crystal & space group & functional & remark & mixing energy relative to In2Ga3AlN6 and In2Ga3ScN6 in the Pm structure [meV per atom] \\
\hline
In4Ga6ScAlN12 & No. 8 & DFT-LDA & doubtful: it includes the strain energy of another functional's geometry & 1.266 \\